Calculated properties

LaY2Co4Ga2 (space group C2/m) by r2SCAN (remark: doubtful) → shortest La–neighbor distance in the first coordination shell 2.672 Å, longest La–neighbour distance in the first coordination sphere 2.672 Å